Compound, Symmetry, Functional, Computed minimum direct band gap [eV], Computed band gap including spin-orbit coupling [eV], Computed SOC-corrected minimum direct gap [eV]
trigonal BaBiTaO6, #163, hybrid DFT (HSE06), 3.00, 2.99, 3.02